Simulation summary

[r2SCAN] BiCuOTe [P4/nmm], (102) surface, ending in CuO over Te: work function = 4.02 eV